Compound & Space group & Case & Functional & Remark & Result \\
\hline
LiPdGa₂ & Fm3̄m, cubic & biaxial ε∥ = +0.8%, (001) plane & PET-MAD-S 1.6 (machine-learned potential) & - & total energy per atom referenced to zero strain -0.087 meV per atom; direction-averaged in-plane stress σip (positive for tension) -0.004 GPa \\
Nb₄AsP₃ & C2, monoclinic & biaxial ε∥ = -0.8%, (001) plane & PBEsol & - & total energy per atom referenced to zero strain 3.089 meV per atom; direction-averaged in-plane stress σip (positive for tension) -3.765 GPa \\
Ti₂N₂O & Cmc2₁, orthorhombic & uniaxial strain ∥ [001]: -2% & SevenNet-0 (machine-learned potential) & - & total energy per atom referenced to zero strain 1.141 meV per atom; applied uniaxial stress (σ > 0 for tension) -1.060 GPa \\
WMoTe₄ & - & sheet, -1.6% in-plane biaxial strain & PBE & - & total energy per atom referenced to zero strain 6.657 meV per atom; mean in-plane 2D stress (positive = tensile) -1.772 N/m \\
wurtzite gallium monophosphide & - & uniaxial strain ∥ [112̄0]: +1% & MS2 & - & total energy per atom referenced to zero strain 0.890 meV per atom; applied uniaxial stress (σ > 0 for tension) 1.392 GPa \\
Sn₂GeSiO₈ & P2/m, monoclinic & biaxial ε∥ = +3%, (001) plane & MACE-MPA-0 (machine-learned potential) & - & total energy per atom referenced to zero strain 18.20 meV per atom; direction-averaged in-plane stress σip (positive for tension) 8.948 GPa \\
L10 NiFe & - & biaxial ε∥ = +1.5%, (001) plane & EAM (force field) & - & total energy per atom referenced to zero strain 1.556 meV per atom; direction-averaged in-plane stress σip (positive for tension) 1.292 GPa \\
Mg₆ZnO₇ & R3̄m, rhombohedral & uniaxial strain ∥ [0001]: +1.6% & PET-OMAD-S+D3(BJ) (machine-learned potential) & - & total energy per atom referenced to zero strain 2.419 meV per atom; applied uniaxial stress (σ > 0 for tension) 5.348 GPa \\
La₅AgPb₃ & P6₃/mcm, hexagonal & biaxial ε∥ = +2.4%, (101̄0) plane & PBE & - & total energy per atom referenced to zero strain 7.597 meV per atom; direction-averaged in-plane stress σip (positive for tension) 1.523 GPa \\
Pt2NiCu3 & P-3m1 & +2% biaxial strain in the (0001) plane & EAM (force field) & - & total energy per atom referenced to zero strain 7.767 meV per atom; direction-averaged in-plane stress σip (positive for tension) 4.797 GPa \\
high quartz (silicon(IV) oxide) & - & uniaxial strain ∥ [11̄00]: +4.5% & PBE & - & total energy per atom referenced to zero strain 11.27 meV per atom; applied uniaxial stress (σ > 0 for tension) 6.050 GPa \\
Mo₃CrS₄Se₄ & P3m1, trigonal & +1.6% strain along [112̄0], no Poisson relaxation & rVV10 & - & total energy per atom referenced to zero strain 2.589 meV per atom; applied uniaxial stress (σ > 0 for tension) 2.656 GPa \\
LaRh₃Ga₂ & P6/mmm, hexagonal & biaxial ε∥ = -2%, (0001) plane & PBEsol & doubtful & total energy per atom referenced to zero strain 10.26 meV per atom \\
InGa2AlAs4 & Pm & +2.4% uniaxial strain along [010], other dimensions held & PBEsol & - & total energy per atom referenced to zero strain 4.874 meV per atom; applied uniaxial stress (σ > 0 for tension) 2.748 GPa \\
LiRh & P6̄m2, hexagonal & -3% (0001) biaxial strain, out-of-plane dimension fixed & SevenNet-l3i5 (machine-learned potential) & - & total energy per atom referenced to zero strain 34.68 meV per atom; direction-averaged in-plane stress σip (positive for tension) -15.24 GPa \\
Ba₂ZrTiO₆ & Amm2, orthorhombic & biaxial ε∥ = +1%, (001) plane & PET-OMAD-S (machine-learned potential) & - & total energy per atom referenced to zero strain 2.493 meV per atom; direction-averaged in-plane stress σip (positive for tension) 2.840 GPa \\
silver tetrafluoroaurate (AgAuF₄) & I4/mcm, tetragonal & biaxial ε∥ = +2%, (001) plane & PET-OMat-S+D3(BJ) (machine-learned potential) & - & total energy per atom referenced to zero strain 1.840 meV per atom; direction-averaged in-plane stress σip (positive for tension) 0.941 GPa \\
rutile nickelous fluoride & P4₂/mnm, tetragonal & uniaxial strain ∥ [110]: +0.8% & PET-OMat-S (machine-learned potential) & - & total energy per atom referenced to zero strain 0.403 meV per atom; applied uniaxial stress (σ > 0 for tension) 1.402 GPa \\
ZnGeN2 & R-3m & +1.5% biaxial strain in the (10-10) plane & PBEsol & - & total energy per atom referenced to zero strain 5.531 meV per atom; direction-averaged in-plane stress σip (positive for tension) 5.995 GPa \\
BaAg₂Pb & R3̄m, rhombohedral & uniaxial strain ∥ [0001]: -3% & PET-OMat-S (machine-learned potential) & - & total energy per atom referenced to zero strain 1.647 meV per atom; applied uniaxial stress (σ > 0 for tension) -0.566 GPa \\
Mg₂Zn₃CdO₆ & Cm, monoclinic & uniaxial strain ∥ [010]: -1.5% & SevenNet-0+D3(BJ) (machine-learned potential) & - & total energy per atom referenced to zero strain 0.922 meV per atom; applied uniaxial stress (σ > 0 for tension) -1.548 GPa \\
lead zirconate titanate 50/50 (Pb₂ZrTiO₆) & Pmm2, orthorhombic & biaxial ε∥ = +0.5%, (010) plane & LDA & - & total energy per atom referenced to zero strain 0.473 meV per atom; direction-averaged in-plane stress σip (positive for tension) 1.069 GPa \\
Pd₄Au₃Ag₂Sn₃ & P3̄m1, trigonal & biaxial ε∥ = +1.2%, (112̄0) plane & PET-OMat-S (machine-learned potential) & - & total energy per atom referenced to zero strain 1.906 meV per atom; direction-averaged in-plane stress σip (positive for tension) 1.343 GPa \\
TiMo₃S₈ & P6̄m2, hexagonal & biaxial ε∥ = -2%, (0001) plane & r²SCAN+D3(BJ) & - & total energy per atom referenced to zero strain 13.21 meV per atom; direction-averaged in-plane stress σip (positive for tension) -5.835 GPa \\